Simulation summary

According to WC, the (0 1 0) facet of Sr2Bi2O2Te3 [C2/m] (d_slab = 4.2 Å) has an electron affinity of 3.21 eV.

At the LDA level, the (1 1 1) facet of Cs2PoI6 [Fm-3m] (d_slab = 20.3 Å) shows an electron affinity of 4.54 eV.

According to rev-vdW-DF2, the (11-20) facet of KRhSe2 [R-3m] (d_slab = 9.6 Å) has an electron affinity of 3.73 eV.

According to v2-sregTM, the (1 0 0) facet of ordered In0.6Ga0.4P [I-4m2] (d_slab = 6.0 Å) has an electron affinity of 4.78 eV.

At the LDA level, the (11-20) facet of CdIn4Sb4S [R3m] (d_slab = 4.5 Å) shows an electron affinity of 3.91 eV.

According to HSE06, the (0 1 0) facet of ordered Mg0.5Cd0.5Te [Cm] (d_slab = 11.4 Å) has an electron affinity of 3.38 eV.

At the rev-vdW-DF2 level, the (010) surface of Al2Te3 [Cc] (12.7 Å film) shows an electron affinity of 4.14 eV.

At the EV93 level, an isolated sheet of ScSeCl [Pmmn] (3 layers thick) shows an electron affinity of 4.17 eV.

According to TASK, the (0 1 0) facet of BaGaSnSb3 [P21/m] (d_slab = 9.0 Å) has an electron affinity of 3.72 eV.

According to HSE06, an isolated sheet of tungsten ditelluride [P-6m2] (2 layers thick) has an electron affinity of 3.51 eV.

At the r2SCAN level, the (0 1 0) facet of Cu2SiTe3 [Cc] (d_slab = 12.5 Å) shows an electron affinity of 4.96 eV.

According to r2SCAN, the (11-20) facet of LiAgC2 [P-6m2] (d_slab = 7.5 Å) has an electron affinity of 5.51 eV.